Crystal  System  Theory  Remark  C_Q (e²qQ/h) of ⁷¹Ga [MHz]  Quadrupolar asymmetry
InGaZnO4 in the amorphous phase  Ga atom (bonded to 5 O; 3.17 Å from the defect) at an O vacancy (charge +2; the missing O was bonded to 2 In, 1 Ga and 1 Zn; nearest metals In at 2.3 Å, In at 2.3 Å, Zn at 2.5 Å, Ga at 2.9 Å and Ga at 3.2 Å)  r2SCAN meta-GGA  such values missed their lab check; a learned potential made the glass  -14.9  0.42